{"formula": "WMoS2Se2", "sg": "P-6m2", "case": "(0001) plane strained biaxially by +2%", "xc": "GFN1-xTB (tight binding)", "remark": "doubtful: it relaxed to a cell whose proportions differ from the given one's by over 8%", "average volume per atom [Å³ per atom]": 18.8}
{"formula": "MnAl intermetallic", "sg": "Pm-3m", "case": "same cell size and shape as MnPt", "xc": "DFT (LDA)", "remark": "doubtful", "density of states within about 0.2 eV of the Fermi energy [states/eV per atom]": 1.255, "⟨v_F⟩ [10⁵ m/s]": 2.345, "spin polarization near E_F [%]": -25.58}
{"formula": "ordered W0.5Mo0.5Te2", "case": "2D sheet", "xc": "PET-OMat-S+D3(BJ) (machine-learned potential)", "average in-plane Young's modulus Y_2D [N/m]": 79.29}
{"formula": "gallium aluminum arsenide (Ga5AlAs6)", "sg": "R3", "case": "(0001) plane strained biaxially by +2.4%", "xc": "GFN1-xTB (tight binding)", "E_strain [meV per atom]": 9.930, "direction-averaged in-plane stress σ_ip (positive for tension) [GPa]": 2.700}
{"formula": "ordered Sn0.5Ge0.5O", "case": "2D sheet", "xc": "DFT-HSE06", "ionisation energy [eV]": 6.00}
{"formula": "NaBaCeSbO6", "sg": "F-43m", "xc": "SevenNet-l3i5+D3(BJ) (machine-learned potential)", "average volume per atom [Å³ per atom]": 15.0}
{"formula": "Mn2AuZn intermetallic", "sg": "P4/mmm", "xc": "DFT-PBE", "remark": "not the ground state", "density of states within about 0.2 eV of the Fermi energy [states/eV per atom]": 0.609, "⟨v_F⟩ [10⁵ m/s]": 4.397, "spin polarization near E_F [%]": -43.82, "largest local spin magnetic moment μ_spin [μ_B]": 3.673}
{"formula": "In3GaS6", "sg": "R3", "xc": "PET-OMAD-S+D3(BJ) (machine-learned potential)", "c44 [GPa]": 21.81, "isotropic Poisson ratio (VRH)": 0.354, "speed of sound (longitudinal, polycrystalline) [km/s]": 4.991, "transverse elastic wave velocity in the polycrystal [km/s]": 2.371, "elastic-constant Debye temperature T_D [K]": 290.8}